DFT results

SevenNet-l3i5 (machine-learned potential) run on Zn4GeSiO8 [I-4, tetragonal], +2.4% shear strain between [001] and [100] finished: energy relative to the unstrained cell = 1.323 meV/atom, shear stress = 1.448 GPa
rSCAN run on Li2AgNbO4 [P-6m2], at 12 GPa finished: theoretical band gap = 0.00 eV